Calculated properties

We ran r²SCAN on the (001) surface of SiGe [#15] (H-capped slab of thickness 4.8 Å) and found that its IP is 5.07 eV.

We ran WC on the (11-20) surface of Sn2SiGe3 [#156] (H-capped slab of thickness 6.4 Å) and found that its IP is 4.65 eV.

We ran r2SCAN+D4 on the (11-20) surface of MgCd2Te3 [P3m1] (9.3 Å film) and found that its IP is 5.77 eV.

When the (010) surface of SnGeO4 [#65] (13.1 Å slab) is calculated with r²SCAN, the IP is 7.78 eV.